Computed values

Calculations on an adlayer of CH on Cu(111) (0.9 nm² cell) with rev-vdW-DF2 (remark: the surface itself rearranges; at best metastable in rev-vdW-DF2) yield an E$_{form}$ per adsorbate (mean, 8.9 nm⁻², reference states CH$_4$(g), H$_2$(g)) of 2.52 eV.

Calculations on adsorbed atomic aluminum on Al/Sc-terminated Al$_3$Sc(111) (lateral cell area: 1.16 nm²) with r2SCAN+rVV10//rev-vdW-DF2 (remark: not checked against measurements; at best metastable in rev-vdW-DF2; lies above a mixture of thinner and denser layers in rev-vdW-DF2) yield an E$_{form}$ per adsorbate (mean, 15.5 nm⁻², μ_Al = bulk Al) of 0.02 eV.

Calculations on Ni(111) slab with a CHC adsorbate layer (lateral cell area: 0.85 nm²) with r2SCAN+rVV10//rev-vdW-DF2 (remark: not checked against measurements; the surface itself rearranges) yield an E$_{form}$ per adsorbate (mean, 8.3 nm⁻², reference states CH$_4$(g), H$_2$(g)) of 3.45 eV and an E$_{form}$ per adsorbate (mean, 9.4 nm⁻², reference states CH$_4$(g), H$_2$(g)) of 3.77 eV.

With RPBE//rev-vdW-DF2, we obtain for the TiSi(210) slab (bulk axes b < c < a) with a layer of O adatoms on its Si-terminated surface (lateral cell area: 0.97 nm²) (remark: not checked against measurements; the surface itself rearranges; may be far too high, as forms that rebuild the surface were set aside; the thin slab's top layer has slid) an average formation energy per adsorbate with respect to O$_2$ gas, 21.5 adsorbates/nm² of -3.10 eV.

With r2SCAN+rVV10//rev-vdW-DF2, we obtain for atomic nitrogen overlayer on the cobalt (0001) surface (lateral cell area: 0.85 nm²) (remark: not checked against measurements) an average formation energy per adsorbate with respect to N$_2$ gas, 1.2 adsorbates/nm² of -0.17 eV.

Calculations on a layer of adsorbed SiH on Si/Ti-terminated C54-phase TiSi$_2$(131) (lattice parameters a < b < c) (lateral cell area: 1.11 nm²) with RPBE//rev-vdW-DF2 (remark: not checked against measurements) yield an E$_{form}$ per adsorbate (mean, 0.9 nm⁻², reference states SiH$_4$(g), H$_2$(g)) of -0.66 eV, an E$_{form}$ per adsorbate (mean, 2.7 nm⁻², reference states SiH$_4$(g), H$_2$(g)) of -0.59 eV, an E$_{form}$ per adsorbate (mean, 5.4 nm⁻², reference states SiH$_4$(g), H$_2$(g)) of -0.38 eV, an E$_{form}$ per adsorbate (mean, 8.1 nm⁻², reference states SiH$_4$(g), H$_2$(g)) of -0.26 eV, an E$_{form}$ per adsorbate (mean, 13.6 nm⁻², reference states SiH$_4$(g), H$_2$(g)) of 0.04 eV and an E$_{form}$ per adsorbate (mean, 16.3 nm⁻², reference states SiH$_4$(g), H$_2$(g)) of 0.27 eV.

With r2SCAN+rVV10//rev-vdW-DF2, we obtain for Ru(10$\bar{1}$1) slab with a NH adsorbate layer (lateral cell area: 0.93 nm²) (remark: the surface itself rearranges; a forced packing, past saturation) an E$_{form}$ per adsorbate (mean, 16.2 nm⁻², reference states NH$_3$(g), H$_2$(g)) of 0.36 eV.

With optB88-vdW//rev-vdW-DF2, we obtain for an adlayer of TiCp on N/Ti-terminated TiN(100) (lateral cell area: 1.07 nm²) (remark: not checked against measurements) an adlayer formation energy per adsorbate at 0.9/nm², with bulk Ti, gaseous CH$_4$ and gaseous H$_2$ as reference states of 5.07 eV, an adlayer formation energy per adsorbate at 2.8/nm², with bulk Ti, gaseous CH$_4$ and gaseous H$_2$ as reference states of 4.18 eV, an adlayer formation energy per adsorbate at 3.7/nm², with bulk Ti, gaseous CH$_4$ and gaseous H$_2$ as reference states of 4.15 eV, an adlayer formation energy per adsorbate at 4.7/nm², with bulk Ti, gaseous CH$_4$ and gaseous H$_2$ as reference states of 4.61 eV and an adlayer formation energy per adsorbate at 5.6/nm², with bulk Ti, gaseous CH$_4$ and gaseous H$_2$ as reference states of 5.03 eV.